Calculated properties

Q: What does r²SCAN give for Cl on the Al site at the (101)[010] symmetric tilt grain boundary of θ-CuAl2 (1.08 solute atoms/nm²) (remark: a lower structure of the clean boundary exists)?
A: The shortest Cl-Al distance is 2.39 Å, the shortest Cl-Cu distance is 2.94 Å and the expansion normal to the boundary, relative to the clean one is 0.09 Å.

Task: estimate the r²SCAN result for interstitial Cl (Cl_i) diffusion in cubic Al2Pt (space group Fm-3m, cubic) (highest-lying saddle configuration for diffusion in 3D, chlorine neighboured by 2 Al and 2 Pt, host aluminum dislodged from lattice sites).
Answer: shortest Cl-Al distance 2.26 Å, shortest Cl-Pt distance 2.52 Å, distance of Cl from the nearest ideal Al site (a vacated one) 1.63 Å and length of Cl's hop 1.45 Å

Q: What does r²SCAN give for Cl_i in cubic Al3Sc (space group Pm-3m, cubic) (most favorable site, Cl coordination: 4 Al + 2 Sc, host Al off-lattice)?
A: The shortest Cl-Al distance is 2.21 Å, the shortest Cl-Sc distance is 2.62 Å and the distance of Cl from the nearest ideal Al site (a vacated one) is 1.25 Å.

Q: What does r²SCAN give for the Σ7(321)[-111] symmetric tilt GB of CsCl-type NiAl with Cl replacing Ni (3.26 solute atoms/nm²) (remark: the solute changed the boundary's structure)?
A: The shortest Cl-Al distance is 2.32 Å, the shortest Cl-Ni distance is 2.43 Å, the Bader charge of the Cl solute is -1.05 e and the expansion normal to the boundary, relative to the clean one is 0.57 Å.